DFT results

[GGA-PBEsol] body-centered cubic Nb, Al_Nb–V_Nb pair, in the lowest-energy configuration along its migration path (remark: a rival form or path lies close; this method missed its lab check): relaxation volume = -10.3 Å^3